First-principles data

* CdSc2O4 in Pnma: DFT-r2SCAN mass density 5.41 g cm⁻³, ΔE vs. competing phases 58 meV per atom, E_coh 5.98 eV/atom